- Zr6NiGa2 intermetallic [No. 189]: DFT (r2SCAN) density of states within about 0.2 eV of the Fermi level 1.098 states/eV per atom
- La3SnC2 [I4/mmm]: AM05 density of states within about 0.2 eV of the Fermi level 0.397 states/eV per atom
- CuTa4W5 intermetallic [No. 123]: LAK density of states within about 0.2 eV of the Fermi level 0.574 states/eV per atom
- NiIrGe2Si2 [No. 166]: DFT (LDA) density of states within about 0.2 eV of the Fermi level 0.323 states/eV per atom
- lithium gallium manganese selenide Li2GaMnSe4 [No. 10], lattice parameters set to Li2ScMnSe4 values: DFT (r2SCAN) density of states within about 0.2 eV of the Fermi level 0.218 states/eV per atom, spin polarisation near the Fermi level 96.95 %, largest spin moment on one atom 4.046 μB
- CoNi intermetallic [No. 129]: optB86b-vdW density of states within about 0.2 eV of the Fermi level 1.174 states/eV per atom, mean Fermi velocity 2.842 10⁵ m/s, spin polarisation near the Fermi level -72.50 %, largest spin moment on one atom 1.602 μB [expt.: CoNi (Fm-3m): ordered moment 1.8 μB (for Co, neutron diffraction)]
- Co3Pd4Ni intermetallic [No. 25], -1% uniaxial deformation along [010]: hybrid DFT (HSE06) density of states within about 0.2 eV of the Fermi level 0.391 states/eV per atom, spin polarisation near the Fermi level -49.62 %, largest spin moment on one atom 2.439 μB
- ZrTe2 (zirconium(IV) telluride) [No. 166]: rSCAN density of states within about 0.2 eV of the Fermi level 0.230 states/eV per atom
- Pb2Hg2SeTe3 [R-3m]: optB88-vdW density of states within about 0.2 eV of the Fermi level 0.210 states/eV per atom
- BaPdBi2 intermetallic [No. 63]: r²SCAN+SOC density of states within about 0.2 eV of the Fermi level 0.332 states/eV per atom
- Mn2CSb [No. 194]: AM05 density of states within about 0.2 eV of the Fermi level 0.902 states/eV per atom, spin polarisation near the Fermi level -33.00 %, largest spin moment on one atom 1.943 μB
- barium iridium oxide Ba2IrO4 [No. 139], (001) in-plane biaxial strain of -1%: hybrid DFT (HSE06) density of states within about 0.2 eV of the Fermi level 0.384 states/eV per atom, energy relative to the unstrained cell 3.190 meV/atom, mean in-plane stress, positive in tension -3.411 GPa
- HfMnCoSn intermetallic [No. 216], lattice parameters set to TiMnCoSn values: BEEF-vdW density of states within about 0.2 eV of the Fermi level 0.194 states/eV per atom, mean Fermi velocity 1.622 10⁵ m/s, shear modulus (Hill average) 126.9 GPa, Young's modulus (Hill average) 323.5 GPa, elastic constant C11 401.3 GPa, elastic constant C12 158.4 GPa
- WMo2Ni intermetallic [No. 166]: optB88-vdW density of states within about 0.2 eV of the Fermi level 0.942 states/eV per atom, mean Fermi velocity 4.288 10⁵ m/s
- Hf2PtGe [P21/m]: DFT (r2SCAN) density of states within about 0.2 eV of the Fermi level 0.547 states/eV per atom
- Ba4Co2AuZn intermetallic [No. 187]: DFT (r2SCAN) density of states within about 0.2 eV of the Fermi level 1.107 states/eV per atom, spin polarisation near the Fermi level -35.11 %, largest spin moment on one atom 1.798 μB